Simulation summary

a dielectric-dependent hybrid+SOC gives the junction between CaSnO3 and K0.5Ag0.5SbO3 (substrate: SrTiO3(001)) (remark: this method failed a lab check: barrier for electrons) a conduction band offset (second layer relative to the first layer) of -2.817 eV.

r²SCAN+rVV10 predicts that P41212 TeO2(110) on Fm-3m CaF2(111) has a work of separation (WoS) of 0.35 J/m^2, a shortest nearest-neighbor distance across the interface of 2.41 angstrom and an interface dipole barrier of -0.70 eV.